O vacancy close to the o-Hf<sub>0.5</sub>Zr<sub>0.5</sub>O<sub>2</sub>(100)/a-SiO<sub>2</sub> heterointerface, in orthorhombic Hf<sub>0.5</sub>Zr<sub>0.5</sub>O<sub>2</sub>, 1.8 Å from interface 1, at a mixed 2Hf/1Zr coordinated site
functional: hybrid DFT (HSE06)
remark: one site in one model; one charge is only metastable; the defect moves or rebonds away from this site; this method missed its lab check; includes rebonding
vertical level above valence band of orthorhombic Hf0.5Zr0.5O2 (charge +1 to +2): 3.09 eV
configuration coordinate displacement ΔQ for the +2/+1 transition: 9.2 amu^½ Å